Computed values

Crystal	System	Theory	Remark	Result
HCO adsorbed on Ir(111) precovered with 2.9 PF3 per nm²	1.03 nm² cell	rev-vdW-DF2	-	shortest bond from adsorbate C to surface Ir 1.95 Å; shortest bond from adsorbate O to surface Ir 2.18 Å; C-H bond length within the adsorbate 1.11 Å; C-O bond length within the adsorbate 1.26 Å
CH2CHCH/IrAl(110) adsorption system (Al/Ir-terminated, 5.9 AlCl/nm² preadsorbed)	slab area 1.02 × 10⁻¹⁴ cm² per cell	rev-vdW-DF2	the layer rearranges into a higher form than its reference, and a lower one may exist	shortest bond from adsorbate C to surface Ir 1.96 Å; longest C-H bond length within the adsorbate 1.10 Å; longest C-C bond length within the adsorbate 1.43 Å